Calculated properties

At the GGA-PBEsol level, a neutral Pd vacancy (site 3 of 3) in tetragonal calcium palladium aluminum germanide Ca2Pd4AlGe3 (space group P-4m2) (30-atom host supercell, chemical potentials taken from the elemental phases) shows a formation energy of 1.8 eV.
According to PET-OMAD-S (machine-learned potential), a neutral Ta vacancy (next to 1 Pd and 13 Ta) in Ta2Pd (space group P4/nmm) (24-atom cell, Ta-rich) has a formation energy of 3.3 eV.
At the r²SCAN level, a neutral Al vacancy (next to 4 P) in rhombohedral Al3B2P3As2 (space group R3m) (70-atom host supercell, chemical potentials taken from the elemental phases) (remark: doubtful) shows a formation energy of 3.9 eV.
At the SevenNet-l3i5 (machine-learned potential) level, neutral interstitial Pb in tetragonal lead germanide PbGe3 (space group P-4m2) (supercell of 32 atoms, under germanium-rich conditions) (remark: doubtful: the cells may differ in a second way, such as a distortion that only some of them made, so their differences needn't come from the stated change) shows a formation energy of 0.6 eV.
At the HSE level, neutral Ru on the Mo site in tetragonal Nb-Mo-Ru compound Nb2MoRu (space group P4/mmm) (32-atom host supercell, chemical potentials taken from the elemental phases) (remark: doubtful: it includes the strain energy of another functional's geometry) shows a formation energy of -0.2 eV.
At the GAM level, a neutral N vacancy (site 1 of 2) in orthorhombic In7N2PAs4 (space group Imm2) (28-atom host supercell, chemical potentials taken from the elemental phases) (remark: doubtful: it includes the strain energy of another functional's geometry) shows a formation energy of -0.1 eV.
At the HSE level, a neutral Ti-on-W antisite in HfTiWGe6 (space group P2) (36-atom cell, from the pure elements) (remark: doubtful: it includes the strain energy of another functional's geometry) shows a formation energy of -1.5 eV.
According to HSE, a neutral Na vacancy (8-fold site) in cubic sodium barium nitride Na16Ba6N (space group Im-3m) (46-atom host supercell, chemical potentials taken from the elemental phases) (remark: doubtful: it includes the strain energy of another functional's geometry) has a formation energy of 0.4 eV.
At the GGA-PBEsol level, a neutral O vacancy (site 7 of 8) in monoclinic Sc2GeO5 (space group C2/c) (48-atom host supercell, chemical potentials taken from the elemental phases) shows a formation energy of 6.6 eV.
At the DFT-LDA level, a neutral Ir vacancy in Y2IrNi3 (space group R-3m) (24-atom cell, from the pure elements) (remark: doubtful: it includes the strain energy of another functional's geometry) shows a formation energy of 3.2 eV.
According to MS1, a neutral Ir vacancy (4-fold site) in La2MnIr3Si4 (space group P-4m2) (30-atom cell, from the pure elements) (remark: doubtful: it includes the strain energy of another functional's geometry) has a formation energy of 2.3 eV.
According to GGA-PBEsol, neutral Se on the B site in tetragonal Y5BSe4 (space group I4/m) (40-atom host supercell, chemical potentials taken from the elemental phases) (remark: doubtful) has a formation energy of -2.9 eV.
At the GGA-PBEsol level, neutral Hf on the Al site in trigonal Hf-Co-Al compound HfCoAl (space group P31m) (27-atom host supercell, chemical potentials taken from the elemental phases) shows a formation energy of 1.1 eV.
According to GGA-PBEsol, a neutral Ga vacancy in AgCu2GaS4 (space group Pmn21) (32-atom cell, from the pure elements) has a formation energy of 3.6 eV.
According to DFT-LDA, a neutral Al vacancy in monoclinic ordered In0.25Ga0.5Al0.25As (space group Pm) (32-atom host supercell, chemical potentials taken from the elemental phases) (remark: doubtful: it includes the strain energy of another functional's geometry) has a formation energy of 3.7 eV.
At the GGA-PBEsol level, neutral Pd on the W site in tetragonal W-Pd compound WPd2 (space group I4/mmm) (supercell of 27 atoms, under palladium-rich conditions) shows a formation energy of -0.1 eV.
At the GGA-PBEsol level, a neutral In-on-Ga antisite (site 2 of 2) in InGa2P3 (space group C2) (36-atom cell, from the pure elements) shows a formation energy of 0.5 eV.
At the r²SCAN level, a neutral Rh vacancy (4-fold site) in hexagonal SrRh6SbAs3 (space group P-6m2) (33-atom host supercell, chemical potentials taken from the elemental phases) shows a formation energy of 0.6 eV.
According to HSE, a neutral Sr vacancy (site 2 of 2) in rhombohedral ordered Rb0.5K0.5SrI3 (space group R3) (30-atom host supercell, chemical potentials taken from the elemental phases) (remark: doubtful: it includes the strain energy of another functional's geometry) has a formation energy of 7.7 eV.
According to r²SCAN, neutral interstitial S in trigonal Ba3OS2 (space group P-3m1) (24-atom host supercell, chemical potentials taken from the elemental phases) has a formation energy of 0.1 eV.
According to r²SCAN, a neutral P-on-In antisite (site 2 of 3) in In4GaAl3P8 (space group Cm) (32-atom cell, from the pure elements) has a formation energy of 2.6 eV.
According to GGA-PBEsol, a neutral Ga vacancy (site 4 of 4) in monoclinic ordered In0.2Ga0.8As0.2Sb0.8 (space group Cm) (30-atom host supercell, chemical potentials taken from the elemental phases) (remark: doubtful) has a formation energy of 1.9 eV.
According to GGA-PBEsol, neutral Zn on the Pd site (next to 2 Hf, 4 Pd and 6 Zn) in orthorhombic Hf-Pd-Zn compound HfPd6Zn5 (space group Cmmm) (36-atom host supercell, chemical potentials taken from the elemental phases) has a formation energy of 1.5 eV.
At the GGA-PBEsol level, a neutral N vacancy (site 2 of 3) in orthorhombic LuTaN2O (space group Pmc21) (40-atom host supercell, chemical potentials taken from the elemental phases) shows a formation energy of 3.4 eV.
According to r²SCAN, the neutral Cu interstitial in trigonal barium osmium bismuth oxide BaOsBiO6 (space group P312) (27-atom host supercell, chemical potentials taken from the elemental phases) (remark: doubtful) has a formation energy of 1.6 eV.
At the GGA-PBEsol level, a neutral vanadium vacancy (site 1 of 2) in hexagonal V-W compound V2W (space group P63/mmc) (supercell of 36 atoms, under vanadium-rich conditions) shows a formation energy of 2.1 eV.
At the PET-MAD-S 1.6 (machine-learned potential) level, a neutral Sn vacancy (site 2 of 3) in Sn3Ge5 (space group Pmm2) (32-atom cell, Sn-rich) shows a formation energy of 1.6 eV.
According to PET-OMat-S (machine-learned potential), a neutral Pd-on-Nb antisite (site 2 of 4) in Nb4IrPd3Si4 (space group Pm) (24-atom cell, from the pure elements) has a formation energy of 0.9 eV.
At the DFT-LDA level, a neutral O vacancy (site 4 of 6) in MgCdZn4O6 (space group Pm) (24-atom cell, from the pure elements) (remark: doubtful: it includes the strain energy of another functional's geometry) shows a formation energy of 3.0 eV.
According to SevenNet-l3i5 (machine-learned potential), neutral Pt on the Nb site (next to 10 Nb and 4 Pt) in orthorhombic Nb-Pt compound Nb4Pt (space group Fmmm) (supercell of 35 atoms, under niobium-rich conditions) has a formation energy of 0.1 eV.
At the r²SCAN+rVV10 level, a neutral Si vacancy in Nb2Ni3Si (space group P63/mmc) (36-atom cell, from the pure elements) (remark: doubtful: it includes the strain energy of another functional's geometry) shows a formation energy of 4.1 eV.
At the rMS-RPBEl level, a neutral Sb vacancy (site 1 of 4) in orthorhombic indium aluminum antimonide In2Al5Sb7 (space group Imm2) (28-atom host supercell, chemical potentials taken from the elemental phases) (remark: doubtful: it includes the strain energy of another functional's geometry) shows a formation energy of 2.5 eV.